Calculated properties

| Formula | System | Method | Remark | Thermochemical reaction threshold ΔE(0 K) [eV] |
|---|---|---|---|---|
| Cr(CO)4⁻ + C2H4⁺ ion-pair channel of gas-phase Cr(C2H4)(CO)4 under electron impact | - | PBE0-D3(BJ)//ωB97X-D3(BJ) | not checked against measurements | 9.88 |
| gas-phase ion-pair formation e⁻ + CoCp(PF3) → CoCp⁺ + PF3⁻ + e⁻ | - | ωB97M-V//ωB97X-D3(BJ) | not checked against measurements | 8.77 |
| gas-phase ion-pair formation e⁻ + ScH(tBu)2 → Sc(tBu)2⁺ (rearranged) + H⁻ + e⁻ | - | r2SCAN-D4//ωB97X-D3(BJ) | not checked against measurements | 7.22 |
| the gas-phase dissociative ionization e⁻ + V(SiMe3)Cl3 → VCl3 + SiMe3⁺ + 2 e⁻ | - | PBE0-D3(BJ)//ωB97X-D3(BJ) | not checked against measurements | 7.87 |
| the gas-phase dissociative electron attachment e⁻ + BMe2Ph → BMePh + CH3⁻ | - | ωB97M-V//ωB97X-D3(BJ) | not checked against measurements | 4.46 |
| the gas-phase dissociative ionization e⁻ + PtMe3(NH2) → PtMe3⁺ + NH2 + 2 e⁻ | - | PBE0-D3(BJ)//ωB97X-D3(BJ) | not checked against measurements | 9.00 |
| the gas-phase ion-pair formation e⁻ + TePhCl → TeCl⁻ + Ph⁺ + e⁻ | - | ωB97M-V//ωB97X-D3(BJ) | not checked against measurements | 8.46 |
| gas-phase dissociative electron attachment e⁻ + BCpMe2 → BCpMe⁻ + CH3 | - | PBE0-D3(BJ)//ωB97X-D3(BJ) | not checked against measurements | 2.86 |
| Cl⁺ fragment ion production via e⁻ + PCl2(NiPr2) → PCl(NiPr2) + Cl⁺ + 2e⁻ in the gas phase | - | B2GP-PLYP-D3(BJ)//ωB97X-D3(BJ) | not checked against measurements | 16.33 |
| the gas-phase dissociative ionization e⁻ + NbF4(NHtBu) → NbF4 + NHtBu⁺ (rearranged) + 2 e⁻ | - | r2SCAN-D4//ωB97X-D3(BJ) | not checked against measurements | 8.36 |
| gas-phase dissociative electron attachment e⁻ + TeCl(OtBu) → Te(OtBu)⁻ + Cl | - | B2GP-PLYP-D3(BJ)//ωB97X-D3(BJ) | not checked against measurements | 0.91 |
| gas-phase DEA channel GeCl4(NH3) + e⁻ → GeCl3(NH3)⁻ (as loosely bound fragments) + Cl | - | CCSD(T)//ωB97X-D3(BJ) | not checked against measurements | -0.18 |
| gas-phase ion-pair formation e⁻ + Mo(NMe2)2 → Mo(NMe2)⁻ + NMe2⁺ (rearranged) + e⁻ | - | PBE0-D3(BJ)//ωB97X-D3(BJ) | not checked against measurements | 8.57 |
| the gas-phase dissociative electron attachment e⁻ + W(CO)5(py) → W(CO)5⁻ + pyridine | py: pyridine | PBE0-D3(BJ)//ωB97X-D3(BJ) | not checked against measurements | -0.60 |
| gas-phase dissociative electron attachment e⁻ + Ni(OH)(dmap) → Ni(dmap)⁻ + OH | dmap: 1-dimethylamino-2-propoxo | ωB97M-V//ωB97X-D3(BJ) | not checked against measurements; a ground state's spin is unsure | 3.88 |
| the gas-phase dissociative ionization e⁻ + VPhCl3 → VPhCl2 + Cl⁺ + 2 e⁻ | - | ωB97M-V//ωB97X-D3(BJ) | not checked against measurements | 16.18 |
| the gas-phase dissociative electron attachment e⁻ + TeMe(NiPr2) → TeMe⁻ + NiPr2 | - | B2GP-PLYP-D3(BJ)//ωB97X-D3(BJ) | not checked against measurements | 0.12 |